DFT results

defect complex of an oxygen vacancy and an added hydrogen atom near the a-SiO2/a-InGaZnO4 heterointerface (model 2), 5.7 Å into the amorphous SiO2 from interface 1
functional: hybrid DFT (HSE06)
remark: one site in one model; the passivant doesn't stay bonded at the defect; its depth differs with its charge; not checked against measurements
E_bind (> 0 if bound) relative to interstitial H 5.0 Å into amorphous SiO2, EF at VBM (a-InGaZnO4): 0.64 eV